KMgZrF7 (space group Cmcm) was studied in r2SCAN+U, scaled to measurement, where its Eem(Mn²⁺) from r²SCAN+U equals 2.15 eV. Ca2LaZn2Si2O12As (space group I41/acd) was studied in r2SCAN+U, scaled to measurement, where its Eem(Mn²⁺) from r²SCAN+U equals 1.66 eV. scheelite WSrO4 (space group I41/a) was studied in r2SCAN+U, scaled to measurement, where its Eem(Mn²⁺) from r²SCAN+U equals 2.31 eV. Within r2SCAN+U, scaled to measurement, SnMgLa2O6 (space group R-3) is found to have an Eem(Mn²⁺) from r²SCAN+U of 1.70 eV. CaGeO3 (space group I41/a) was studied in r2SCAN+U, scaled to measurement, where its Eem(Mn²⁺) from r²SCAN+U equals 1.95 eV. Mg2CdS3 (space group P-3m1) (ion: Mn2+, site: Cd) was studied in r2SCAN+U, scaled to measurement, where its Eem(Mn²⁺) from r²SCAN+U equals 1.85 eV. modified spinel Zn2SiO4 was studied in r2SCAN+U, scaled to measurement, where its Eem(Mn²⁺) from r²SCAN+U equals 1.73 eV. Within r2SCAN+U, scaled to measurement, SrH2F4 (space group Fddd) is found to have an Eem(Mn²⁺) from r²SCAN+U of 2.39 eV. Within r2SCAN+U, scaled to measurement, HgMg3S2Cl4 (space group C2/m) is found to have an Eem(Mn²⁺) from r²SCAN+U of 1.64 eV. Within r2SCAN+U, scaled to measurement, Mg3ZnO4 (space group I4/mmm) is found to have an Eem(Mn²⁺) from r²SCAN+U of 1.68 eV. Within r2SCAN+U, scaled to measurement, LiSrAlF6 (space group P-31c) (ion: Mn2+, site: Sr) is found to have an Eem(Mn²⁺) from r²SCAN+U of 2.44 eV. ZnScPO8S (space group I-4m2) was studied in r2SCAN+U, scaled to measurement, where its Eem(Mn²⁺) from r²SCAN+U equals 2.59 eV. GaScCaO4 (space group Pnma) was studied in r2SCAN+U, scaled to measurement, where its Eem(Mn²⁺) from r²SCAN+U equals 1.62 eV. Within r2SCAN+U, scaled to measurement, Zn2GaO5B (space group Pbam) (ion: Mn2+) is found to have an Eem(Mn²⁺) from r²SCAN+U of 1.66 eV. PbMgI4 (space group P2/m) was studied in r2SCAN+U, scaled to measurement, where its Eem(Mn²⁺) from r²SCAN+U equals 1.83 eV. CaBiO(CO3)F (space group Pca21) was studied in r2SCAN+U, scaled to measurement, where its Eem(Mn²⁺) from r²SCAN+U equals 2.23 eV. Within r2SCAN+U, scaled to measurement, ZnSCl2 (space group R3) is found to have an Eem(Mn²⁺) from r²SCAN+U of 2.29 eV. Within r2SCAN+U, scaled to measurement, CaSrSiB2O7 (space group Cmm2) (ion: Mn2+) is found to have an Eem(Mn²⁺) from r²SCAN+U of 2.03 eV. Within r2SCAN+U, scaled to measurement, TaMg2La2Sr2SbO12 (space group P21) is found to have an Eem(Mn²⁺) from r²SCAN+U of 1.74 eV. Ca12Hf5GeO24 (space group P-1) was studied in r2SCAN+U, scaled to measurement, where its Eem(Mn²⁺) from r²SCAN+U equals 1.63 eV. MgHfB2O6 (space group R-3) was studied in r2SCAN+U, scaled to measurement, where its Eem(Mn²⁺) from r²SCAN+U equals 1.96 eV. HfZnMgO4 (space group P4122) was studied in r2SCAN+U, scaled to measurement, where its Eem(Mn²⁺) from r²SCAN+U equals 2.56 eV. Within r2SCAN+U, scaled to measurement, lizardite-1T (Mg3Si2O9H4) is found to have an Eem(Mn²⁺) from r²SCAN+U of 1.60 eV. Within r2SCAN+U, scaled to measurement, Ta2Ca4O9 (space group P21/c) (ion: Mn2+) is found to have an Eem(Mn²⁺) from r²SCAN+U of 1.84 eV.